InGaZnO$_4$ with an amorphous structure, O atom (of a hydroxyl; neighbours Ga at 2.00 Å (which has 5 O), In at 2.28 Å (5 O); H at 0.982 Å; 0.98 Å from the defect) at interstitial H (charge +1; as a hydroxyl; nearest metals Ga at 2.4 Å, In at 2.6 Å, Ga at 2.8 Å, Ga at 2.9 Å and Zn at 3.0 Å), broadening of 1 eV, energy axis shifted so the ZnO peak matches experiment | r²SCAN with a full core hole (remark: not checked against measurements; a learned potential made the glass; includes a lasting rearrangement of the glass) | peak cross-section of the O K-edge absorption (1st of 3 peaks): 0.80 Mb | peak cross-section of the O K-edge absorption (2nd of 3 peaks): 1.23 Mb | peak cross-section of the O K-edge absorption (3rd of 3 peaks): 1.15 Mb